Task: estimate the r2SCAN result for Ti2WCu6 [P6/mmm, No. 191].
Answer: density of states within about 0.2 eV of the Fermi energy 0.345 states/eV per atom

Task: estimate the TM result for MnCo4Pt [P2/m, No. 10].
Answer: magnetic moment per atom 1.72 μB/atom

Q: What does LDA give for H2VO3 [C2/c, No. 15] (spin-restricted)?
A: The density of states within about 0.4 eV of the Fermi energy is 0.335 states/eV per atom.

Task: estimate the r2SCAN result for AlSe [Pnnm].
Answer: calculated smallest direct gap 1.910 eV

Q: What does vdW-DF-cx give for Ir4Ag3 [I4/mmm] (remark: doubtful: it includes the strain energy of another functional's geometry)?
A: The formation energy is 0.23 eV atom⁻¹.

Q: What does r2SCAN give for Sr2Zn3Ga4Si [P-4m2, No. 115]?
A: The density of states within about 0.2 eV of the Fermi energy is 0.279 states/eV per atom.

Q: What does PBEsol+DMFT give for InMoIr2 [P4/mmm, No. 123]?
A: The long-time d-shell moment in the paramagnet (maximum over sites) is 0.086 Bohr magnetons, the largest instantaneous d-shell moment m_inst is 1.762 Bohr magnetons and the quasi-particle mass in units of the bare band mass is 1.054.

Task: estimate the rev-vdW-DF2 result for VOH3 [Aem2].
Answer: V/N 11.0 A^3/atom

Task: estimate the PBEsol0 result for Pb2ScTaO6 [P4/mmm, No. 123].
Answer: calculated smallest direct gap 3.824 eV

Task: estimate the SevenNet-l3i5 (machine-learned potential) result for HgTl2PbBr4 [C2/m] (-1.5% biaxial strain in the (100) plane) (remark: doubtful: it relaxed to a cell whose proportions differ from the given one's by over 8%).
Answer: ΔE vs. the undeformed cell 0.619 meV per atom and avg. in-plane stress (+ = tension) -0.178 GPa

Task: estimate the optB88-vdW result for 1T-ZrSe2 [P-3m1, No. 164] (at 0.5 GPa).
Answer: bulk modulus 39 GPa

Task: estimate the HSE06 result for KVN2 [Fd-3m, No. 227] (remark: doubtful: two programs disagree under PBEsol).
Answer: formation energy -0.82 eV atom⁻¹

Task: estimate the SCAN result for AuLi2 [Immm, No. 71].
Answer: density of states within about 0.2 eV of the Fermi energy 0.241 states/eV per atom and mean carrier speed at the Fermi energy 8.631 10⁵ m/s

Q: What does r2SCAN give for HfZr5N6 [P-62m] (on the lattice of HfZr5O6)?
A: The second-order elastic constant C33 is 500.3 GPa, the second-order elastic constant C44 is 125.1 GPa, the Poisson's ratio (Voigt–Reuss–Hill average) is 0.331, the aggregate compressional wave velocity V_P is 6.718 km/s, the polycrystalline shear wave velocity is 3.375 km/s and the Debye characteristic temperature from elastic data is 481.4 K.

Q: What does PBEsol give for RuAgF6 [R-3, No. 148] (ε_[0001] = -1.2%, uniaxial)?
A: The maximum local spin moment is 1.972 Bohr magnetons, the ΔE vs. the undeformed cell is 0.140 meV per atom and the longitudinal stress in uniaxial tension (+) or compression (−) is -0.203 GPa.

Task: estimate the r2SCAN result for Ga2S2Te [I41md, No. 109] (ε_[100] = +1%, uniaxial).
Answer: ΔE vs. the undeformed cell 0.421 meV per atom and longitudinal stress in uniaxial tension (+) or compression (−) 0.599 GPa